Crystal, Symmetry, System, Method, Remark, Au–Au distance for the most elongated Au–Au neighbor pair under 10.5% shear strain [Å], Au–Au distance for the most elongated Au–Au neighbor pair under 12.2% shear strain [Å], Au–Au distance for the most elongated Au–Au neighbor pair under 14% shear strain [Å], Au–Au distance for the most elongated Au–Au neighbor pair under 15.7% shear strain [Å], Au–Au distance for the most elongated Au–Au neighbor pair under 17.5% shear strain [Å], Au–Au distance for the most elongated Au–Au neighbor pair under 21% shear strain [Å]
gold, "Fm-3m, no. 225", "in shear on (111) along [-1-12], other stresses relaxed", DFT (r2SCAN), past the first instability in r2SCAN, 3.032, 3.060, 3.089, 3.115, 3.146, 3.206